trigonal MoSiSe4 (space group P-3m1), temperature: 300, bands: hse06, doping: 20; r²SCAN's bands fitted to HSE06's (with spin-orbit coupling); HSE06+SOC band gap of the bands used (negative for band overlap) 0.38 eV
monoclinic B6O7N5H11 (space group P21); HSE06+D3; calculated lowest direct bandgap 6.35 eV; volumetric mass density 1.74 g cm⁻³; E_compound − E_competing phases 71 meV/atom
triclinic (NOF2)(BF4) (space group P1); r²SCAN+rVV10; average volume per atom 11 Å³ per atom
monoclinic CoFe3Rh8O16 (space group Cm); r²SCAN+U; average volume per atom 11 Å³ per atom